Simulation summary

formula	case	theory	remark	result
bare monoclinic HfO2(-111) substrate	ordered monolayer of the carboxylic acid C7HF5O2 (R-COOH → RCOO* + H*, R = pentafluorophenyl, H* on a surface anion), 2.29 molecules per nm², 1 per cell	r2SCAN+rVV10 on rev-vdW-DF2 geometries	this kind of calculation missed its lab check; such changes were mostly too negative	work function shift ΔΦ on coating (vacuum-level step, excluding band bending) -0.60 eV
adsorbate-free Pt(111) surface	ordered monolayer of the amine C18H39N (R-NH2 → RNH2*, R = octadecyl), 4.28 molecules per nm², 2 per cell	BEEF-vdW on rev-vdW-DF2 geometries	this kind of calculation missed its lab check; such changes were mostly too negative	ΔWF upon coating -3.35 eV
adsorbate-free Re(0001) surface	ordered monolayer of the phosphonic acid C12H27O3P (R-PO(OH)2 → RPO3H* + ½ H2, R = dodecyl), 5.08 molecules per nm², 1 per cell	r2SCAN+rVV10 on rev-vdW-DF2 geometries	this kind of calculation missed its lab check; such changes were mostly too negative	ΔWF upon coating -2.78 eV
adsorbate-free W(110) surface	ordered monolayer of the phosphonic acid C18H39O3P (R-PO(OH)2 → RPO3H* + ½ H2, R = octadecyl), 4.04 molecules per nm², 2 per cell	optB88-vdW on rev-vdW-DF2 geometries	this kind of calculation missed its lab check; such changes were mostly too negative; noisy by about 0.05 eV	ΔWF upon coating -2.63 eV
bare Ir(111)	ordered monolayer of the phosphonic acid C10H6F17O3P (R-PO(OH)2 → RPO3H* + ½ H2, R = 1H,1H,2H,2H-perfluorodecyl), 2.62 molecules per nm², 1 per cell	rev-vdW-DF2	this kind of calculation missed its lab check; such changes were mostly too negative	ΔWF upon coating -1.35 eV
bare tetragonal SrTiO3(001), SrO-ended	ordered monolayer of the thiol C6H6S (R-SH → RS* + H*, R = phenyl, H* on a surface anion), 2.2 molecules per nm², 2 per cell	optB88-vdW on rev-vdW-DF2 geometries	this kind of calculation missed its lab check; such changes were mostly too negative	work function shift ΔΦ on coating (vacuum-level step, excluding band bending) 2.32 eV
clean β-Ga2O3(010)	ordered monolayer of the amine C8H19N (R-NH2 → RNH2*, R = octyl), 2.91 molecules per nm², 2 per cell	r2SCAN+rVV10 on rev-vdW-DF2 geometries	this kind of calculation missed its lab check; such changes were mostly too negative; includes a rearrangement of the surface	work function shift ΔΦ on coating (vacuum-level step, excluding band bending) -1.64 eV
adsorbate-free Rh(111) surface	ordered monolayer of the carboxylic acid C5H10O2 (R-COOH → RCOO* + ½ H2, R = butyl), 5.36 molecules per nm², 1 per cell	rev-vdW-DF2	this kind of calculation missed its lab check; such changes were mostly too negative	ΔWF upon coating -1.75 eV
adsorbate-free Ag(111) surface	ordered monolayer of the phosphonic acid C12H27O3P (R-PO(OH)2 → RPO3* + H2, R = dodecyl), 3.47 molecules per nm², 1 per cell	optB88-vdW on rev-vdW-DF2 geometries	this kind of calculation missed its lab check; such changes were mostly too negative; noisy by about 0.05 eV	ΔWF upon coating 0.16 eV
clean RuAl(110)	ordered monolayer of the phosphonic acid C12H11O3P (R-PO(OH)2 → RPO3H* + ½ H2, R = biphenyl-4-yl), 3.99 molecules per nm², 2 per cell	r2SCAN+rVV10 on rev-vdW-DF2 geometries	this kind of calculation missed its lab check; r2SCAN+rVV10's magnetism here may be an artefact; such changes were mostly too negative	ΔWF upon coating -2.28 eV
bare CoSi2(111), ending in a Si-Co-Si trilayer	ordered monolayer of the carboxylic acid C9H18O2 (R-COOH → RCOO* + ½ H2, R = octyl), 5.47 molecules per nm², 2 per cell	rev-vdW-DF2	this kind of calculation missed its lab check; such changes were mostly too negative; includes a rearrangement of the surface	ΔWF upon coating -3.06 eV
bare monoclinic WO3(001)	ordered monolayer of the phosphonic acid C7H9O3P (R-PO(OH)2 → RPO3H* + H*, R = benzyl, H* on a surface anion), 3.69 molecules per nm², 2 per cell	optB88-vdW on rev-vdW-DF2 geometries	this kind of calculation missed its lab check; such changes were mostly too negative; protons moved, so the layer isn't quite the equation's product	work function shift ΔΦ on coating (vacuum-level step, excluding band bending) -1.81 eV
clean GaN(10-10)	ordered monolayer of the phosphonic acid C2H7O3P (R-PO(OH)2 → RPO3H* + H*, R = ethyl, H* on a surface anion), 3.04 molecules per nm², 1 per cell	r2SCAN+rVV10 on rev-vdW-DF2 geometries	this kind of calculation missed its lab check; such changes were mostly too negative; protons moved, so the layer isn't quite the equation's product	work function shift ΔΦ on coating (vacuum-level step, excluding band bending) 0.45 eV
clean TiN(100)	ordered monolayer of the thiol C11H25NS (R-SH → RS* + ½ H2, R = 11-aminoundecyl), 4.48 molecules per nm², 2 per cell	optB88-vdW on rev-vdW-DF2 geometries	this kind of calculation missed its lab check; such changes were mostly too negative; noisy by about 0.05 eV	ΔWF upon coating 1.18 eV
bare hexagonal La2O3(0001)	ordered monolayer of the alcohol C10H5F17O (R-OH → RO* + H*, R = 1H,1H,2H,2H-perfluorodecyl, H* on a surface anion), 2.49 molecules per nm², 1 per cell	rev-vdW-DF2	this kind of calculation missed its lab check; such changes were mostly too negative; includes a rearrangement of the surface	work function shift ΔΦ on coating (vacuum-level step, excluding band bending) -1.10 eV
H-saturated diamond(111) with a single H bonded to each surface C atom	ordered monolayer of the alkene C8H8 (C-H* + R-CH=CH2 → C-CH2CH2R*, R = phenyl), 3.65 molecules per nm², 1 per cell	rev-vdW-DF2	this kind of calculation missed its lab check; such changes were mostly too negative	work function shift ΔΦ on coating (vacuum-level step, excluding band bending) -0.04 eV
adsorbate-free Al(111) surface	ordered monolayer of the carboxylic acid C7H5F9O2 (R-COOH → RCOO* + ½ H2, R = 1H,1H,2H,2H-perfluorohexyl), 2.42 molecules per nm², 1 per cell	BEEF-vdW on rev-vdW-DF2 geometries	this kind of calculation missed its lab check; such changes were mostly too negative; a thicker slab binds a little more weakly	ΔWF upon coating -0.70 eV
bare rutile TiO2(110)	ordered monolayer of the phosphonic acid C10H6F17O3P (R-PO(OH)2 → RPO3H* + H*, R = 1H,1H,2H,2H-perfluorodecyl, H* on a surface anion), 3.49 molecules per nm², 2 per cell	r2SCAN+rVV10 on rev-vdW-DF2 geometries	this kind of calculation missed its lab check; sensitive to the slab's thickness; such changes were mostly too negative	work function shift ΔΦ on coating (vacuum-level step, excluding band bending) 0.82 eV
4H-SiC(0001) slab whose top Si atoms each carry one OH	ordered monolayer of the silanetriol C6H3F5O3Si (O-H* + R-Si(OH)3 → O-Si(OH)2R* + H2O, R = pentafluorophenyl), 3.49 molecules per nm², 2 per cell	optB88-vdW on rev-vdW-DF2 geometries	this kind of calculation missed its lab check; on the hexagonally stacked one of this polytype's two terraces; such changes were mostly too negative; the silanes aren't cross-linked; the uncoated slab has two close forms, which differ in work function	work function shift ΔΦ on coating (vacuum-level step, excluding band bending) 1.28 eV
uncoated θ-TaN(0001) whose outermost layer is Ta	ordered monolayer of the thiol C12H26S (R-SH → RS* + ½ H2, R = dodecyl), 4.48 molecules per nm², 1 per cell	r2SCAN+rVV10 on rev-vdW-DF2 geometries	this kind of calculation missed its lab check; such changes were mostly too negative	ΔWF upon coating -2.09 eV
adsorbate-free Au(111) surface	ordered monolayer of the alcohol C12H26O (R-OH → RO* + ½ H2, R = dodecyl), 3.92 molecules per nm², 2 per cell	optB88-vdW on rev-vdW-DF2 geometries	this kind of calculation missed its lab check; such changes were mostly too negative; noisy by about 0.05 eV; without the herringbone reconstruction	ΔWF upon coating -0.73 eV
clean β-Mo2N(001)	ordered monolayer of the phosphonic acid C12H27O3P (R-PO(OH)2 → RPO3H* + ½ H2, R = dodecyl), 3.69 molecules per nm², 2 per cell	r2SCAN+rVV10 on rev-vdW-DF2 geometries	this kind of calculation missed its lab check; r2SCAN+rVV10's magnetism here may be an artefact; such changes were mostly too negative; protons moved, so the layer isn't quite the equation's product	ΔWF upon coating -0.99 eV
bare monoclinic ZrO2(001)	ordered monolayer of the phosphonic acid C12H27O3P (R-PO(OH)2 → RPO3H* + H*, R = dodecyl, H* on a surface anion), 3.73 molecules per nm², 1 per cell	optB88-vdW on rev-vdW-DF2 geometries	this kind of calculation missed its lab check; such changes were mostly too negative; the surface may rebuild to a lower form; includes a rearrangement of the surface	work function shift ΔΦ on coating (vacuum-level step, excluding band bending) -1.28 eV
clean AlN(10-10)	ordered monolayer of the amine C10H6F17N (R-NH2 → RNH2*, R = 1H,1H,2H,2H-perfluorodecyl), 3.24 molecules per nm², 1 per cell	r2SCAN+rVV10 on rev-vdW-DF2 geometries	this kind of calculation missed its lab check; such changes were mostly too negative; protons moved, so the layer isn't quite the equation's product	work function shift ΔΦ on coating (vacuum-level step, excluding band bending) 0.26 eV